First-principles data

ordered Ga0.8Al0.2P0.8As0.2 (space group I-4m2); PET-OMAD-S (machine-learned potential); energy of formation -0.4 eV per atom
MnCr2O8 (space group P-3); r²SCAN+rVV10 (remark: doubtful); hole mass (harmonic mean over directions) 3.991 m_e
CsNa2TaSeS3 (space group Cm); r2SCAN meta-GGA; calculated band gap 2.7 eV
Pd5Ni2 (space group I4/mmm), Li on the Ni site, 1-in-10 replacement; GGA-PBEsol; density of states within about 0.4 eV of the Fermi level 1.563 states/eV per atom; spin polarisation near the Fermi level -27.48 %; net spin moment of the cell 11.86 μB; largest spin moment on one atom 0.783 μB
GaAl2N3 (space group I-4m2), (100) surface, 9.4 Å film; AM05; electron affinity 3.1 eV
TiPtAu (space group I4mm); DFT-LDA (remark: doubtful: it includes the strain energy of another functional's geometry); energy of formation -0.7 eV per atom
Au3Ag3Al2 (space group P-62m); DFT-LDA; density of states within about 0.4 eV of the Fermi level 0.219 states/eV per atom
Al2BP2As(100) slab (space group I-4m2), thickness t = 5.5 Å; r2SCAN meta-GGA; mean distance to the nearest neighbour 2.197 Å; distance between the film's outermost nuclei 4.467 Å; shortest distance between two atoms 1.943 Å
YZnSn (space group P63/mmc), Bi on the Sn site, 1-in-12 replacement; N12 (remark: doubtful: it includes the strain energy of another functional's geometry); substitution energy 0.6 eV
ZnGeO3 (space group Pnma), Fe on the Zn site, 1-in-8 replacement; HISS (remark: doubtful); calculated widest gap near the Fermi level 2.927 eV
Pb2TiNbO6 (space group P4/mmm); HSE12s; density of states within about 0.4 eV of the Fermi level 0.229 states/eV per atom
Rb4K8Tl4SeCl15 (space group Cm); TASK; largest spin moment on one atom 0.461 μB
ordered Ge0.5Sn0.25Si0.25O2 (space group Imm2); WC; hole mass (harmonic mean over directions) 1.352 m_e; energy of mixing from GeSiO4 and GeSnO4 in the I41md structure 41.39 meV/atom
ordered CaAl0.5Ga3.5 (space group C222); HSE06 hybrid DFT (remark: doubtful: it includes the strain energy of another functional's geometry); energy of mixing from CaAl4 and CaGa4 in the I4/mmm structure -12.77 meV/atom
chalcopyrite CuInSe2; HSE06 hybrid DFT; energy of formation -0.6 eV per atom [observed: formation enthalpy -200 kJ/mol]
Cu2Cr3SbSe8 (space group R-3m), neutral Cr-on-Cu antisite, 28-atom cell, from the pure elements; r2SCAN meta-GGA (remark: doubtful: it includes the strain energy of another functional's geometry); defect formation energy -0.3 eV
U2Ni2In(100) slab (space group P4/mbm), thickness t = 7.4 Å; DFT-LDA; surface energy 1.9 J/m²
Ga3N2P(100) slab (space group Imm2), thickness t = 5.1 Å; DFT-LDA; electron affinity 4.6 eV
AgF3 (space group Im-3), Cl on the F site, 1-in-24 replacement; r2SCAN meta-GGA; density of states within about 0.4 eV of the Fermi level 0.275 states/eV per atom
YPt9Ga2 (space group P4/mmm), neutral Ga vacancy, 24-atom host supercell, chemical potentials taken from the elemental phases; r²SCAN+SOC (remark: doubtful: it includes the strain energy of another functional's geometry); defect formation energy 2.6 eV
Fe2Pt2PdNi2 (space group C2/m); GGA-PBEsol; energy of formation -0.1 eV per atom
Co4Pd3 (space group Immm), (100) surface, 3.9 Å film; GGA-PBEsol; mean distance to the nearest neighbour 2.425 Å; distance between the film's outermost nuclei 2.709 Å; shortest distance between two atoms 2.243 Å
Ta2CS2, neutral C vacancy in a sheet, supercell size: 35 atoms; r²SCAN+SOC; density of states within about 0.4 eV of the Fermi level 0.310 states/eV per atom
Sc4AuAg2In (space group R-3m), neutral Au vacancy, supercell size: 32 atoms; mBEEF; density of states within about 0.4 eV of the Fermi level 0.781 states/eV per atom